cubic perovskite BaMoO3 (space group Pm-3m), Na substituting for Ba, 12.5% Na by PBEsol+DMFT => largest screened d-shell local moment in the paramagnetic phase 0.414 μB, largest equal-time local magnetic moment of any d shell 1.752 μB
Au2 F8 Mg1 (space group No. 12), 2D form, 1 layer by rVV10 => ionisation energy 8.27 eV
Al1 Nb1 O6 Pb2 (space group No. 225), Bi_Pb defect, 1 in 8 by r2SCAN => cell spin magnetic moment 1 μB, maximum site-projected spin moment 0.435 μB
Rh5 Si1 Zr1 (space group No. 123), neutral Ar_i defect, 28-atom cell, from the pure elements by LAK (remark: doubtful: it includes the strain energy of another functional's geometry) => energy of formation 8.01 eV